First-principles data

crystal  symmetry  system  functional  remark  result
P-for-Al substitution at the Σ5 (310)[001] STGB of θ-CuAl2  -  on an Al site at a distance of 3.5 Å from the grain boundary plane, 1 solute atom per 0.91 nm² of boundary  r²SCAN  not checked against measurements  solute segregation energy, referenced to a substitutional site in bulk CuAl2 (negative values favour segregation) -0.06 eV
amorphous MoO3 with 4.1 OH per nm² (a model of molybdenum's native oxide)  -  reaction O-H* + MoO2(acac)2 → O-MoO(OH)(acac)2* (MoO2(acac)2 = bis(acetylacetonato)dioxomolybdenum), 1.46 nm² cell, gas at 10 Pa  transition-state theory on HSE06-D3(BJ)//r2SCAN+rVV10  r2SCAN+rVV10 missed its lab check on sticking probabilities; an upper limit; from a constrained structure, not a true saddle; one patch of a glass that a learned potential made; with estimated vibrations  lg(k/s⁻¹) for the reaction starting from the adsorbed state, 250 °C 2.3
GeSi3  P-4m2  Ir on Ge's site, an ordered alloy, with the pure elements as reservoirs  rev-vdW-DF2 with HSE06 band edges  not checked against measurements  midgap formation energy 0.37 eV; most stable charge state with the Fermi level at midgap 1 e
SiBr2(CH3)2* on Mo(110)  -  -  rev-vdW-DF2  -  adsorption-induced change in zero-point energy -0.01 eV; q_Bader(ads) -0.07 e; work function change upon adsorption at one adsorbate per 1.12 nm² -1.41 eV; highest harmonic vibrational frequency of the adsorbate 3039 cm⁻¹